Calculated properties

rubidium dichloroiodate (RbICl₂) (space group P6₃/mmc) was studied in MACE-MPA-0 (machine-learned potential), where its volume equals 49 Å³ per atom. Within DFT (PBEsol), K₂NiH₄ (space group I4/mmm) is found to have a volume of 17 Å³ per atom. FeIr₃ (space group Cmcm) was studied in r2SCAN meta-GGA, where its volume equals 14 Å³ per atom. Ti₃Co₂Cu₂ (space group I4/mmm) (at 9 GPa) was studied in MACE-MPA-0 (machine-learned potential), where its volume equals 13 Å³ per atom. Within SCAN, Na₂InH₅ (space group P4/mmm) is found to have a volume of 14 Å³ per atom. KHgBr3 (space group Pm-3m) was studied in PET-MAD-S 1.6 (machine-learned potential), where its volume equals 34 Å³ per atom. ScY2AlGaN5 (space group Cm) was studied in r2SCAN+D3(BJ)-ATM+SOC, where its volume equals 14 Å³ per atom. Within PET-OMat-S (machine-learned potential), Zr₂MnIr₂CuAl₂ (space group P4̄m2) (P4̄m2 ordering, 67% unlike pairs) is found to have a volume of 15 Å³ per atom. Within PET-MAD-S 1.6 (machine-learned potential), SrYLuF₈ (space group C2) is found to have a volume of 13 Å³ per atom. Within DFT (PBEsol), Au4CuZnGa2 (space group P4/mmm) is found to have a volume of 16 Å³ per atom. Within r2SCAN meta-GGA, Pb6CdSe7 (space group I4/mmm) is found to have a volume of 29 Å³ per atom. Within r2SCAN meta-GGA, SrY₂S₃ (space group P3̄m1) (P3̄m1 ordering, 17% unlike pairs) is found to have a volume of 23 Å³ per atom.